When a Cl atom (in Cl5W; bonded to W) of reacted WCl6 (split into Cl5W (on Ir) and Cl (on Ir)) on bare Ir(111) surface (surface concentration Γ = 0.98 nm⁻²) is calculated with RPBE ΔSCF on r²SCAN+rVV10 geometries (remark: not checked against measurements; other products may be lower; a charge-transfer final state, so the main line may lie higher), the Cl 2p3/2 BE shift (after adding the work function of the surface without adsorbates, reference: Cl attached to W in WCl₆ vapor) is -2.45 eV.